Simulation summary

Q: What does PBEsol ΔSCF on r2SCAN+rVV10 geometries give for a surface Al atom (bonded to 3 O, and to F of the adsorbate; 0.3 Å above the adsorbate-free surface's top heavy atom) beside intact adsorbed XeF2 on clean α-Al<sub>2</sub>O<sub>3</sub>(0001) (surface concentration Γ = 0.73 nm⁻²) (remark: its lab check passed, but had no case like this; at best metastable, as a reacted form is lower)?
A: The Al 2p3/2 binding energy shift relative to the substrate peak is -0.04 eV.